{"compound": "BiMnO(PO4)", "space_group": "P21/c", "method": "HSE06", "calculated E_gap [eV]": 4.1}
{"compound": "CuMg2GaS4", "space_group": "I-42m", "method": "r2SCAN", "hull distance [meV/atom]": 38, "E_coh [eV per atom]": 3.90, "D_calc [g/cm³]": 3.13}
{"compound": "Ag2InAl2", "space_group": "P4/mbm", "method": "r2SCAN", "4d orbital population per Ag atom (occupied states)": 9.7, "band center ε_4d − EF of occupied Ag states [eV]": -5.75, "5s orbital population per In atom (occupied states)": 1.3, "band center ε_5s − EF of occupied In states [eV]": -4.94, "5p orbital population per In atom (occupied states)": 1.9, "band center ε_5p − EF of occupied In states [eV]": -3.83}
{"compound": "Tl3MnIn3Br8", "space_group": "R-3m", "method": "r2SCAN+U+rVV10", "basal-plane hole effective mass [m₀]": 0.72, "hole effective mass along the c axis [m₀]": 0.54}
{"compound": "ordered Cs0.625Rb0.375Cl", "space_group": "R-3m", "method": "r2SCAN+rVV10", "rubidium electric field gradient (Vzz) [×10²¹ V/m²]": -0.84, "EFG asymmetry parameter η at the Rb site": 0.97, "abs(CQ) for Rb [MHz]": 2.73, "highest nuclear quadrupole resonance frequency of rubidium [MHz]": 1.56}
{"compound": "BaCuAgSn2", "space_group": "I-4m2", "method": "r2SCAN", "5s orbital population per Sn atom (occupied states)": 1.6, "band center ε_5s − EF of occupied Sn states [eV]": -7.32, "5p orbital population per Sn atom (occupied states)": 3.4, "band center ε_5p − EF of occupied Sn states [eV]": -2.31}
{"compound": "Ca2GaBiAs", "space_group": "P21/m", "method": "r2SCAN+rVV10", "lightness in the CIE L*a*b* color space": 67, "a* (CIELAB colour)": 3, "yellowness (b*)": -3, "chroma (C*ab)": 4}
{"compound": "NbCo2B2", "space_group": "Cmc21", "method": "r2SCAN", "B0 [GPa]": 274}
{"compound": "SrP7", "space_group": "P21/c", "method": "HSE06", "calculated E_gap [eV]": 1.7}
{"compound": "K2PbSc2O6", "space_group": "C2/m", "method": "HSE06", "calculated direct band gap [eV]": 3.93, "calculated Eg^SOC [eV]": 3.85, "calculated spin-orbit-corrected direct band-gap energy [eV]": 3.93}
{"compound": "ordered Mg0.25Cd0.75Te", "space_group": "I-42m", "method": "r2SCAN+rVV10", "shear elastic modulus [GPa]": 13.4, "Young's modulus (Y) [GPa]": 36.2, "Poisson's coefficient ν": 0.35, "D_calc [g/cm³]": 5.28, "bulk modulus (K) [GPa]": 41.5, "universal anisotropy": 1.0}
{"compound": "Ba2RhSbO6", "space_group": "Fm-3m", "method": "r2SCAN", "formation energy per atom [eV per atom]": -2.1}
{"compound": "TiGe2O6", "space_group": "C2/c", "method": "r2SCAN", "shear elastic modulus [GPa]": 54.3, "Young's modulus (Y) [GPa]": 137, "Poisson's coefficient ν": 0.26, "D_calc [g/cm³]": 4.15, "bulk modulus (K) [GPa]": 95.4, "universal anisotropy": 0.15}
{"compound": "ScHS", "space_group": "P-6m2", "method": "HSE06", "calculated direct band gap [eV]": 1.71, "calculated Eg^SOC [eV]": 1.70}
{"compound": "Co3SnTe5", "space_group": "P2/m", "system": "119Sn Mössbauer spectrum", "method": "r2SCAN", "δ(Sn) relative to CaSnO3 or SnO2 [mm/s]": 2.31, "Sn quadrupole splitting [mm/s]": -1.53, "tin electric field gradient (Vzz) [×10²¹ V/m²]": 17.2, "EFG asymmetry parameter η at the Sn site": 0.65}
{"compound": "Rh2IrAl", "space_group": "I4/mmm", "method": "r2SCAN", "unscreened Drude ħω_p [eV]": 3.44, "lowest plasmon frequency [eV]": 22.59, "plasmonic quality factor −ε1/ε2 at 633 nm": 0.04, "fraction of incident sunlight absorbed by an opaque specimen [%]": 36, "T_vis of a 10 nm film [%]": 12, "spectral width of the indefinite-permittivity range [eV]": 0.00}
{"compound": "Dy5B2C5", "space_group": "P4/ncc", "method": "r2SCAN", "shear elastic modulus [GPa]": 77.8, "Young's modulus (Y) [GPa]": 192, "Poisson's coefficient ν": 0.23, "D_calc [g/cm³]": 8.37, "bulk modulus (K) [GPa]": 119, "universal anisotropy": 0.25}
{"compound": "RbPuBr6", "space_group": "C2/m", "method": "HSE06", "calculated direct band gap [eV]": 1.12}
{"compound": "PtInGe", "space_group": "R-3m", "method": "r2SCAN", "density of states at the Fermi energy [per eV per atom]": 0.33}
{"compound": "MgNi2Sn2", "space_group": "Pmmn", "method": "r2SCAN", "imaginary part of the interband dielectric function at 0.5 eV": 27, "imaginary part of the interband dielectric function at 0.75 eV": 22, "imaginary part of the interband dielectric function at 1 eV": 29, "imaginary part of the interband dielectric function at 1.25 eV": 21, "imaginary part of the interband dielectric function at 1.5 eV": 21, "imaginary part of the interband dielectric function at 2 eV": 16}
{"compound": "Ti5NbMn4", "space_group": "P4/mmm", "method": "r2SCAN", "shortest Ti–Mn bond length [Å]": 2.56, "shortest Ti–Nb bond length [Å]": 2.92}
{"compound": "NiIrSn2", "space_group": "P-3m1", "method": "r2SCAN", "Re εr at 633 nm wavelength": -8.2, "ε2 at 633 nm": 14}
{"compound": "C16H32N2O9", "space_group": "C2", "method": "r2SCAN+rVV10", "conduction-band effective mass along b [m₀]": 2.0, "electron m* at 25° relative to [10−1] [m₀]": 2.5, "electron m* at 10° relative to [101] [m₀]": 12}
{"compound": "Na2VPN4", "space_group": "I-4", "method": "r2SCAN", "nitrogen electric field gradient (Vzz) [×10²¹ V/m²]": 2.61, "EFG asymmetry parameter η at the N site": 0.19, "abs(CQ) for N [MHz]": 1.29, "highest nuclear quadrupole resonance frequency of nitrogen [MHz]": 1.03}